Computed values

1. interstitial O in amorphous In-Ga-Zn oxide (In:Ga:Zn = 1:2:1), at a site where it rests at charge 0 as a peroxide ion, with O bonded to Ga at 1.87 Å, Zn at 2.22 Å, and O bonded to Zn at 1.96 Å, In at 2.15 Å: HISS (remark: a learned potential made the glass; not checked against measurements, and a related check on crystals missed; a single hole may be bound too weakly; one site in one model; includes a lasting rearrangement of the glass) correlation energy U -0.58 eV
2. I adatom on Si-terminated Mo3Si(110) at an I precoverage of 6.7 nm⁻², periodic surface cell of 1.35 square nanometres: rev-vdW-DF2 shortest I-Si distance (adsorbate I, surface Si) 2.72 Å
3. gas-phase ion-pair formation e⁻ + SnMe3(NHMe) → SnMe3⁻ + NHMe⁺ (rearranged) + e⁻: CCSD(T)//ωB97X-D3(BJ) (remark: not checked against measurements) minimum energy thermochemically required for the reaction at 0 K 7.38 eV
4. a-Ga-Zn-O (cation ratio Ga:Zn = 1:5), O atom (neighbours Ga at 1.83 Å (which has 4 O), Zn at 1.90 Å (4 O), Zn at 2.09 Å (3 O); 2.58 Å from the defect) at an O vacancy with one H 2.1 Å away (charge -1; as H on metal; the missing O was bonded to 1 Ga and 2 Zn; the metals nearest to the vacant site are Ga at 1.4 Å, Zn at 1.7 Å, Zn at 1.7 Å, Zn at 2.9 Å and Ga at 3.2 Å): HSE06 ΔSCF on r2SCAN geometries (remark: not checked against measurements; a learned potential made the glass; metals trap two of the electrons, and in HSE06 such forms are almost never as stable as charge +1; without the cell's charged background, about 0.2 eV higher per unit of positive charge) O 1s BE shift vs. mean O BE of the defect-free film -0.62 eV
5. individual Al atom on the (110) surface of Cu: DFT (PBEsol) (remark: the same calculation in r2SCAN+rVV10 missed its lab check on metal adatoms) adsorption energy referenced to the isolated gas-phase atom (negative if bound) -4.150 eV
6. substitutional Zn on the Ga site near the interface of Al2O3 on GaN(0001), 3.4 Å deep in GaN, interface 1, Ga-face (0001) GaN/Al2O3: DFT (r2SCAN) (remark: one site in one model; the same calculation in HSE06 missed its lab check) trap energy ET − EV for the 0/-1 transition, with respect to the GaN valence band 0.21 eV
7. a-InGaZnO (In:Ga:Zn = 2:3:1), Ga atom (bonded to 4 O; 3.38 Å from the defect) at interstitial H (charge -1; as H on metal; nearest metals Ga at 1.5 Å, Ga at 2.5 Å, Ga at 2.7 Å, In at 2.9 Å and In at 3.2 Å): LAK on r2SCAN geometries (remark: such values missed their lab check; a learned potential made the glass; usually not the lowest form at this charge) C_Q (e²qQ/h) of ⁷¹Ga 20.5 MHz
8. product-side complex on the gas-phase ligand-exchange pathway from WO(CH3)3F + Al(CH3)3 to WO(CH3)4 + Al(CH3)2F, 2S+1 = 1: r2SCAN-D4//ωB97X-D3(BJ) (remark: not checked against measurements) relative enthalpy ΔH at 298 K (isolated reactants taken as zero) -126.2 kJ mol⁻¹